DFT results

[transition-state theory on optB88-vdW//r2SCAN+rVV10] methylated amorphous SiO2 with 2.8 Si-CH3/nm² and 1.4 OH/nm² (model of SiOCH), reaction Ru(tmm)(CO)3 → Ru(tmm)(CO)2* + CO (Ru(tmm)(CO)3 = tricarbonyl(trimethylenemethane)ruthenium) at a full inhibitor layer of acetic acid (bound by AcOH + OH* → C2H3O2* + H2O; 0.7 per nm²), 1.45 nm² surface unit cell, gas-phase pressure of 10 Pa (remark: not checked against measurements; an unconfirmed saddle; one patch of a glass that a learned potential made; the slab may have a lower form; with estimated vibrations): log10 of the net rate per site in s⁻¹, ignoring competing reactions (150 °C) = -12.9, log10 of the net rate per site in s⁻¹, ignoring competing reactions (250 °C) = -10.5, log10 of the net rate per site in s⁻¹, ignoring competing reactions (350 °C) = -8.9
[transition-state theory on rev-vdW-DF2//r2SCAN+rVV10] bare TiN(100) slab, reaction [CH3S]* + Ru(tmm)(CO)3 → [CH3S]Ru(tmm)(CO)2* + CO (Ru(tmm)(CO)3 = tricarbonyl(trimethylenemethane)ruthenium) at a full inhibitor layer of methanethiol (bound by MeSH → CH3S* + ½ H2; 6.2 per nm²), 1.78 nm² surface unit cell, gas-phase pressure of 10 Pa (remark: not checked against measurements; an unconfirmed saddle; its electronic state is in doubt; with estimated vibrations): log10 of the net rate per site in s⁻¹, ignoring competing reactions (150 °C) = -21.1, log10 of the net rate per site in s⁻¹, ignoring competing reactions (250 °C) = -17.5, log10 of the net rate per site in s⁻¹, ignoring competing reactions (350 °C) = -15.1